crystal	case	method	remark	energy relative to AbA Bc stacking [meV per unit cell]	interlayer separation measured between the facing planes of atoms [angstrom]	Δφ (electrostatic potential in vacuum, above minus below) [mV]
bilayer of boron phosphide on MoSSe (Se-Mo-S from the bottom) with its upper layer shifted 5/12 of the cell's long diagonal from AbA Ab stacking	sites lettered from the bottom, anions in capitals, strained to a common lattice, AbA Bc is at 1/3	r2SCAN+rVV10	not checked against measurements	8.69	3.415	-559.3